First-principles data

Formula & Space group & Method & Inelastic lifetime τ of 2 eV electrons in the G0W0 approximation [fs] & Mean free path for inelastic scattering of 2 eV electrons at the G0W0 level [nm] & Mean free path for inelastic scattering of 5 eV electrons at the G0W0 level [nm] & Inelastic lifetime τ of 2 eV holes in the G0W0 approximation [fs] & Hole IMFP at 2 eV (G0W0) [nm] \\
\hline
Ni2CoSe4 & Cm & G₀W₀@r2SCAN & 2.8 & 0.7 & 2.1 & 3.7 & 0.33 \\
TaTi$_{3}$C$_{4}$ & Pm-3m, no. 221 & G₀W₀@r2SCAN & 10.3 & 4.5 & 1.5 & 15.5 & 10.9 \\